Computed values

N-doped amorphous In-Ga-O (one N_O, In:Ga = 1:1), O site originally coordinated by three Ga (1.89, 1.92, 2.20 Å) and one In (2.16 Å) / HISS (remark: a learned potential made the glass; not checked against measurements, and a related check on crystals missed; one site in one model; includes a lasting rearrangement of the glass) / (+/−) charge transition level below the CBM: 1.32 eV / (+/−) charge transition level above the VBM: 2.47 eV
Zr-doped rutile TiO2 (1 Zr replacing Ti in 8 formula units), (001) film at +2% biaxial strain, space group C2, the ideal rutile cell's axes a ≤ b, single domain at 0 K and fixed strain / DFT-LDA (remark: the same calculation in r2SCAN+rVV10 missed its lab check; functionals disagree on how polar it is; the cell is polar, so this may be a frozen ferroelectric's response; undoped rutile TiO2 comes out much too soft) / large-signal out-of-plane permittivity over ±1 MV/cm: 193 / induced polarization along the film normal at E = 1 MV/cm: 17.00 μC/cm² / out-of-plane Wst at 1 MV/cm: 8.29 J/cm³
bare molybdenum(110), reaction Si(OH)(OtBu)3 → Si(OtBu)3* + OH* (Si(OH)(OtBu)3 = tris(tert-butoxy)(hydroxy)silane), 1.12 nm² of surface per supercell / r2SCAN+rVV10 (remark: crowded by its periodic images) / Bader charge of the reacting Mo atom at the transition state: 0.25 e / Bader charge of the reacting Si atom at the transition state: 2.18 e / Bader charge of the reacting O atom at the transition state: -1.24 e
free-standing Hf0.5Zr0.5O2 slab (parent phase: polar orthorhombic Pca21, orientation: (001), cation layers: 6), polar axis c, Hf and Zr in alternate planes, 1×2 cell, with 2 × (OH⁻ added on the positive face and H⁺ added on the negative face), doped with 1 La for Hf and 1 interstitial H per 53 Å² cell, dopants in the outermost cation layer at the polarization's positive face / r2SCAN on r2SCAN+rVV10 geometries (remark: not checked against measurements; sensitive to the arrangement of H) / change in E_vac(positive polar face) − E_vac(negative polar face) due to doping: -0.54 eV
gas-phase ion-pair dissociation e⁻ + MoH2Cl4 → MoHCl4⁺ (rearranged) + H⁻ + e⁻ / CCSD(T)//ωB97X-D3(BJ) (remark: not checked against measurements; some of this molecule's thresholds have a large triples correction; the neutral has a lower form) / reaction threshold energy from thermochemistry at 0 K: 9.09 eV
single Pd atom on free-standing ML 1T-SnS2 with a top-bottom S vacancy pair at the shortest possible separation / HSE06+rVV10 on r2SCAN+rVV10 geometries (remark: the same calculation in r2SCAN+rVV10 missed its lab check) / E_sheet + E_free atom − E_sheet+atom at the most stable site: 4.37 eV / ETS − E_free atom for penetration through the sheet: -2.75 eV / lowest-energy-site energy with respect to an adatom on the pristine monolayer: -1.32 eV / saddle-point energy for permeation through the sheet, relative to an adatom on the pristine sheet: 0.29 eV
dissociative ionization of gaseous GaH2(NH3) to GaH2⁺ + NH3 + 2e⁻ by electron impact / CCSD(T)//ωB97X-D3(BJ) (remark: not checked against measurements) / reaction threshold energy from thermochemistry at 0 K: 7.70 eV
clean (111) surface of platinum, C atom (in C8H10O2Ru; bonded to 2 H, C and Ru; one of 2 alike) of the adsorbed product of the step Ru(dmbd)(CO)3 → Ru(dmbd)(CO)2* + CO* (dmbd = 2,3-dimethylbutadiene), adsorbed at an areal density of 0.94/nm² / RPBE ΔSCF on r2SCAN+rVV10 geometries (remark: its lab check passed, but had no case like this; the program warned about the relaxation's electronic state; the product may have lower forms) / C 1s core-electron binding energy (CEBE) from EF on a scale anchored to one measured line: 283.36 eV